First-principles data

formula & system & functional & remark & result \\
\hline
HfO2/nitrided SiO2 on Si(001) & Si dangling bond (backed by two Si and one O) with added F (charge 0; 0.2 Å into the amorphous SiO2 from the Si/SiO2 interface at the channel's lower face; nearest its centre are F at 0.8 Å, Si at 0.8 Å and O at 2.0 Å) in a stack & PBEsol on HSE06 geometries & atoms' shifts narrowly missed their lab check; one small model of the interface & initial-state Si 2p binding-energy shift caused by the defect (one atom 3.8 Å from the defect's centre) 0.04 eV; initial-state Si 2p binding-energy shift caused by the defect (one atom 3.9 Å from the defect's centre) 0.03 eV; initial-state O 1s binding-energy shift caused by the defect (one atom 4.0 Å from the defect's centre) 0.00 eV; initial-state Si 2p binding-energy shift caused by the defect (one atom 4.0 Å from the defect's centre) -0.03 eV; initial-state O 1s binding-energy shift caused by the defect (one atom 4.1 Å from the defect's centre) -0.05 eV; initial-state Si 2p binding-energy shift caused by the defect (mean over 4 atoms 4.3 Å from the defect's centre) 0.01 eV \\
Si(111) bearing one H on each top Si atom, 5.2 per nm² of these then exchanged for F & one impact of a neutral 50 eV Ar atom, normal incidence, impact parameter 1.28 Å to F (1.6 Å above the top) and 1.25 Å to Si (0.1 Å below the top), slab at 0 K & RPBE on r²SCAN geometries & not checked against measurements; a longer run might end differently; one trajectory, not a mean & lasting energy change (of the relaxed slab holding the Ar and whatever left it, at rest, over the untouched slab and the free projectile) 11.09 eV \\